{"compound": "AlEt3 adsorbed on bare Ru(0001)", "system": "coverage 0.99 per nm², intact", "method": "r2SCAN+rVV10", "remark": "partly dissociated, with a bond stretched by over 18%", "adsorbate net charge from Bader analysis [e]": 0.53, "ΔΦ [eV]": -1.06}
{"compound": "CF₄ adsorbed on Si(110)-(1×1)-H with monolayer H termination of the top Si atoms", "system": "coverage 0.80 per nm², intact", "method": "r2SCAN+rVV10", "adsorbate net charge from Bader analysis [e]": -0.02, "adsorbate-induced shift of the vacuum level [eV]": -0.02}
{"compound": "N₂(ads) on (Co,Si)-terminated CoSi(100) (Si precoverage = 15.4 atoms/nm²)", "system": "1.17 nm² cell", "method": "rev-vdW-DF2", "q_ads (Bader) [e]": -0.03, "Δφ on adsorption [eV]": 0.00, "upper end of the adsorbate's harmonic vibrational spectrum [cm⁻¹]": 2337}
{"compound": "CH₂CHCHC_ads on iridium (111)", "method": "rev-vdW-DF2", "q_ads (Bader) [e]": -0.33, "ΔΦ (after minus before adsorption) at one adsorbate per 1.03 nm² [eV]": -0.80, "upper end of the adsorbate's harmonic vibrational spectrum [cm⁻¹]": 3100}
{"compound": "Et2S adsorbed on bare Cu(111)", "system": "coverage 1.14 per nm², intact", "method": "r2SCAN+rVV10", "adsorbate net charge from Bader analysis [e]": 0.04, "ΔΦ [eV]": -1.58}
{"compound": "RhO(MeCp) adsorbed on Rh(211)", "method": "rev-vdW-DF2", "q_ads (Bader) [e]": -0.58, "ΔΦ (after minus before adsorption) at one adsorbate per 1.07 nm² [eV]": -0.90, "upper end of the adsorbate's harmonic vibrational spectrum [cm⁻¹]": 3109}
{"compound": "RuCpEt(CO)2 adsorbed on bare RuO2(110)", "system": "coverage 0.85 per nm², intact", "method": "r2SCAN+rVV10", "remark": "the slab's magnetism is unchecked; the slab's magnetism is probably much exaggerated", "adsorbate net charge from Bader analysis [e]": 0.19, "ΔΦ [eV]": -1.38, "magnitude of the net Hirshfeld spin moment on the adsorbate [μ_B]": 0.00}
{"compound": "CCHCHCHCHC adspecies on the Si termination of Mo₃Si(110)", "method": "rev-vdW-DF2", "q_ads (Bader) [e]": -3.16, "ΔΦ (after minus before adsorption) at one adsorbate per 1.35 nm² [eV]": -0.35, "upper end of the adsorbate's harmonic vibrational spectrum [cm⁻¹]": 3014}
{"compound": "PF₃ adsorbed on Mo(110) already carrying 3.4 I adatoms per square nanometre", "system": "1.75 nm² cell", "method": "rev-vdW-DF2", "q_ads (Bader) [e]": -0.38, "Δφ on adsorption [eV]": 0.18, "upper end of the adsorbate's harmonic vibrational spectrum [cm⁻¹]": 756}
{"compound": "Mo(C₆H₆)₂/a-SiO₂ (dried surface, strained exposed Si, 1.4 free OH nm⁻²)", "system": "coverage 0.69 per nm², intact", "method": "r2SCAN+rVV10", "remark": "one small patch, and a learned potential made the glass; the surface is metastable, as it has a lower form", "adsorbate net charge from Bader analysis [e]": 0.58, "adsorbate-induced shift of the vacuum level [eV]": -1.57}
{"compound": "PH₃/NiSi(010), clean surface, Pnma setting (b shortest)", "system": "coverage 0.89 per nm², intact", "method": "r2SCAN+rVV10", "remark": "the thin slab distorts; the surface is metastable, as it has a lower form; at best metastable, as a reacted form is lower in r2SCAN+rVV10", "adsorbate net charge from Bader analysis [e]": 0.11, "ΔΦ [eV]": -0.55}
{"compound": "Al(CH₃O) adspecies on the Al termination of Al₃Ta(110)", "method": "rev-vdW-DF2", "q_ads (Bader) [e]": -0.33, "ΔΦ (after minus before adsorption) at one adsorbate per 1.4 nm² [eV]": -0.34, "upper end of the adsorbate's harmonic vibrational spectrum [cm⁻¹]": 3024}
{"compound": "O2 adsorbed on Ru/Si-terminated CsCl-type RuSi(110) precovered with 13.4 O per nm²", "system": "0.97 nm² cell", "method": "rev-vdW-DF2", "remark": "the surface itself rearranges; the layer rearranges into a higher form than its reference, and a lower one may exist; an adsorbed state may be short-lived; it may split as it lands; the layer has a lower arrangement that the search missed; may include a further rebuilding of the surface", "q_ads (Bader) [e]": -1.56, "Δφ on adsorption [eV]": 0.18, "upper end of the adsorbate's harmonic vibrational spectrum [cm⁻¹]": 821}
{"compound": "SiH₂I₂ on the bare (101) surface of anatase TiO₂", "system": "coverage 0.86 per nm², intact", "method": "r2SCAN+rVV10", "remark": "at best metastable, as a reacted form is lower in r2SCAN+rVV10", "adsorbate net charge from Bader analysis [e]": 0.12, "adsorbate-induced shift of the vacuum level [eV]": -0.60}
{"compound": "W(NtBu)2(NMe2)2 adsorbed on bare TiN(100)", "system": "coverage 0.56 per nm², intact", "method": "r2SCAN+rVV10", "adsorbate net charge from Bader analysis [e]": -0.60, "ΔΦ [eV]": -0.26}
{"compound": "H2O adsorbed on bare Si0.5Ge0.5(100), with buckled dimers (p(2×2))", "system": "coverage 0.82 per nm², intact", "method": "r2SCAN+rVV10", "remark": "one random arrangement of the alloy", "adsorbate net charge from Bader analysis [e]": -0.04, "adsorbate-induced shift of the vacuum level [eV]": -0.58}
{"compound": "C2 adsorbed on Al/Ni-terminated NiAl(110)", "method": "rev-vdW-DF2", "q_ads (Bader) [e]": -1.72, "ΔΦ (after minus before adsorption) at one adsorbate per 0.94 nm² [eV]": 0.15, "upper end of the adsorbate's harmonic vibrational spectrum [cm⁻¹]": 1664}
{"compound": "AlMe3 adsorbed on Ge(100)-(2×1), with one OH and one H on each dimer, and every OH on the same side of the row", "system": "coverage 0.78 per nm², intact", "method": "r2SCAN+rVV10", "remark": "at best metastable, as a reacted form is lower in r2SCAN+rVV10", "adsorbate net charge from Bader analysis [e]": 0.01, "adsorbate-induced shift of the vacuum level [eV]": 0.55}
{"compound": "octafluorocyclobutane adsorbed on fluorinated monoclinic HfO2(-111), with 18.3 F per nm²", "system": "coverage 0.76 per nm², intact", "method": "r2SCAN+rVV10", "remark": "the surface is metastable, as it has a lower form", "adsorbate net charge from Bader analysis [e]": 0.00, "adsorbate-induced shift of the vacuum level [eV]": -0.18}
{"compound": "Cl adatom on O-precovered, Si-terminated CoSi₂(111) (10.8 O/nm²)", "system": "1.12 nm² cell", "method": "rev-vdW-DF2", "remark": "the surface itself rearranges; the layer rearranges into a lower form than its reference; the layer has a lower arrangement that the search missed; may include a further rebuilding of the surface", "q_ads (Bader) [e]": -0.73, "Δφ on adsorption [eV]": 0.23, "upper end of the adsorbate's harmonic vibrational spectrum [cm⁻¹]": 336}
{"compound": "NH₂/MgO(100) adsorption system with a bare substrate", "system": "coverage 0.71 per nm², intact", "method": "r2SCAN+rVV10", "adsorbate net charge from Bader analysis [e]": -0.16, "adsorbate-induced shift of the vacuum level [eV]": -0.22, "magnitude of the net Hirshfeld spin moment on the adsorbate [μ_B]": 0.79}